SrCaSn (P4/nmm) by r2SCAN meta-GGA → quadrupole coupling size (Ca) 0.056 MHz, highest NQR line (Ca) 0.012 MHz, field gradient Vzz (Sn) 2.57 ×10²¹ V/m², field gradient's asymmetry (Sn) 0.00
ScCuSi2 (Cmcm) by r2SCAN meta-GGA → quadrupole coupling size (Cu) 3.13 MHz, highest NQR line (Cu) 1.69 MHz
RbCeZnS3 (Cmcm) by r2SCAN+rVV10 → quadrupole coupling size (Zn) 15.2 MHz, highest NQR line (Zn) 4.57 MHz
Ni7AlSb2As2 (I4/mmm) by r2SCAN meta-GGA → quadrupole coupling size (Sb) 54.4 MHz, highest NQR line (Sb) 16.3 MHz, field gradient Vzz (As) -7.88 ×10²¹ V/m², field gradient's asymmetry (As) 0.00, quadrupole coupling size (As) 59.3 MHz, highest NQR line (As) 29.6 MHz
CaMgF4 (P4/nbm) by r2SCAN meta-GGA → quadrupole coupling size (Mg) 6.40 MHz, highest NQR line (Mg) 1.92 MHz, field gradient Vzz (F) 2.11 ×10²¹ V/m², field gradient's asymmetry (F) 0.73
SrThI6 (C2/c) by r2SCAN+rVV10 → quadrupole coupling size (Th) 96.6 MHz, highest NQR line (Th) 27.8 MHz
Cs2CuAsO4 (P2_1/m) by r2SCAN meta-GGA → quadrupole coupling size (As) 49.1 MHz, highest NQR line (As) 27.3 MHz
Na2MgCl4 (Pbam) by r2SCAN meta-GGA → quadrupole coupling size (Mg) 3.92 MHz, highest NQR line (Mg) 1.12 MHz
BaLaIn (P4/nmm) by r2SCAN meta-GGA → quadrupole coupling size (La) 48.3 MHz, highest NQR line (La) 10.4 MHz, field gradient Vzz (In) -6.93 ×10²¹ V/m², field gradient's asymmetry (In) 0.03, quadrupole coupling size (In) 129 MHz, highest NQR line (In) 21.6 MHz
Hf4NiZn (P4/mcc) by r2SCAN meta-GGA → quadrupole coupling size (Ni) 3.53 MHz, highest NQR line (Ni) 1.76 MHz, field gradient Vzz (Zn) 4.92 ×10²¹ V/m², field gradient's asymmetry (Zn) 0.00, quadrupole coupling size (Zn) 14.5 MHz, highest NQR line (Zn) 4.35 MHz
K2ZnSe2 (Ibam) by r2SCAN+rVV10 → quadrupole coupling size (Zn) 2.38 MHz, highest NQR line (Zn) 0.663 MHz, field gradient Vzz (Se) -13.6 ×10²¹ V/m², field gradient's asymmetry (Se) 0.02
Ta2Ni3Si Laves phase by r2SCAN meta-GGA → quadrupole coupling size (Ni) 3.78 MHz, highest NQR line (Ni) 1.94 MHz, field gradient Vzz (Si) -0.87 ×10²¹ V/m², field gradient's asymmetry (Si) 0.00
InAlTeO6 (P-31c) by r2SCAN meta-GGA → quadrupole coupling size (O) 6.55 MHz, highest NQR line (O) 1.75 MHz
RbAuThTe3 (Cmcm) by r2SCAN+rVV10 → quadrupole coupling size (Th) 663 MHz, highest NQR line (Th) 194 MHz
K2LiAsS4 (Fddd) by r2SCAN+rVV10 → quadrupole coupling size (Li) 0.053 MHz, highest NQR line (Li) 0.029 MHz, field gradient Vzz (As) 0.25 ×10²¹ V/m², field gradient's asymmetry (As) 0.22, quadrupole coupling size (As) 1.88 MHz, highest NQR line (As) 0.948 MHz
Sc3RhIn2Al3 (P-62m) by r2SCAN meta-GGA → quadrupole coupling size (Al) 7.07 MHz, highest NQR line (Al) 2.11 MHz
C11H14ClNO3S (P-1) by r2SCAN+rVV10 → quadrupole coupling size (S) 9.03 MHz, highest NQR line (S) 4.53 MHz, field gradient Vzz (Cl) 36.0 ×10²¹ V/m², field gradient's asymmetry (Cl) 0.17, quadrupole coupling size (Cl) 71.1 MHz, highest NQR line (Cl) 35.7 MHz
SrPtZn (Pnma) by r2SCAN meta-GGA → quadrupole coupling size (Zn) 8.83 MHz, highest NQR line (Zn) 2.62 MHz
ordered Ba0.5Sr0.5Cu5 (Pmmm) by r2SCAN meta-GGA → quadrupole coupling size (Sr) 56.0 MHz, highest NQR line (Sr) 9.33 MHz
LaGeS3 (P21/c) by r2SCAN meta-GGA → quadrupole coupling size (Ge) 28.8 MHz, highest NQR line (Ge) 4.69 MHz
TiCu9In2 (R-3m) by r2SCAN meta-GGA → quadrupole coupling size (In) 19.7 MHz, highest NQR line (In) 3.29 MHz
C4H12N2NiO6S2 (P2_1/c) by r2SCAN+rVV10 → quadrupole coupling size (Ni) 41.0 MHz, highest NQR line (Ni) 20.5 MHz, field gradient Vzz (S) -3.25 ×10²¹ V/m², field gradient's asymmetry (S) 0.67, quadrupole coupling size (S) 5.45 MHz, highest NQR line (S) 2.92 MHz
In2AlCrSe6 (C2/c) by r2SCAN meta-GGA → quadrupole coupling size (Al) 4.55 MHz, highest NQR line (Al) 1.36 MHz, field gradient Vzz (Cr) 1.39 ×10²¹ V/m², field gradient's asymmetry (Cr) 0.28, quadrupole coupling size (Cr) 5.06 MHz, highest NQR line (Cr) 2.56 MHz
SmPd2Ga (Pnma) by r2SCAN meta-GGA → quadrupole coupling size (Ga) 22.0 MHz, highest NQR line (Ga) 11.0 MHz
Zr2AlGe (P2_1/m) by r2SCAN meta-GGA → quadrupole coupling size (Ge) 7.68 MHz, highest NQR line (Ge) 1.25 MHz
BaAl2GeO6 (C2/c) by r2SCAN meta-GGA → quadrupole coupling size (Al) 6.71 MHz, highest NQR line (Al) 1.83 MHz, field gradient Vzz (Ge) -5.96 ×10²¹ V/m², field gradient's asymmetry (Ge) 0.52, quadrupole coupling size (Ge) 28.2 MHz, highest NQR line (Ge) 4.60 MHz
NdCoGe (P4/nmm) by r2SCAN meta-GGA → quadrupole coupling size (Ge) 5.51 MHz, highest NQR line (Ge) 0.881 MHz
C6H6BrCuNO4 (P2_1/c) by r2SCAN+rVV10 → quadrupole coupling size (Cu) 78.7 MHz, highest NQR line (Cu) 39.6 MHz, field gradient Vzz (Br) 23.3 ×10²¹ V/m², field gradient's asymmetry (Br) 0.41, quadrupole coupling size (Br) 174 MHz, highest NQR line (Br) 89.2 MHz
Co2ZrGa (P63/mmc) by r2SCAN meta-GGA → quadrupole coupling size (Zr) 7.47 MHz, highest NQR line (Zr) 2.07 MHz, field gradient Vzz (Ga) 9.69 ×10²¹ V/m², field gradient's asymmetry (Ga) 0.04, quadrupole coupling size (Ga) 40.1 MHz, highest NQR line (Ga) 20.0 MHz
Bi2Cu2InO4Se2 (I4/mmm) by r2SCAN+rVV10 → quadrupole coupling size (Cu) 10.0 MHz, highest NQR line (Cu) 5.02 MHz, field gradient Vzz (In) -0.52 ×10²¹ V/m², field gradient's asymmetry (In) 0.00, quadrupole coupling size (In) 9.73 MHz, highest NQR line (In) 1.62 MHz
RbGaH2AsO4F3 (C2/c) by r2SCAN meta-GGA → quadrupole coupling size (Ga) 25.8 MHz, highest NQR line (Ga) 13.1 MHz, field gradient Vzz (H) 2.98 ×10²¹ V/m², field gradient's asymmetry (H) 0.14, quadrupole coupling size (H) 0.206 MHz, highest NQR line (H) 0.162 MHz
RbBaNbS4 (P21/m) by r2SCAN+rVV10 → quadrupole coupling size (Ba) 31.7 MHz, highest NQR line (Ba) 18.0 MHz, field gradient Vzz (Nb) -4.03 ×10²¹ V/m², field gradient's asymmetry (Nb) 0.23, quadrupole coupling size (Nb) 31.2 MHz, highest NQR line (Nb) 5.17 MHz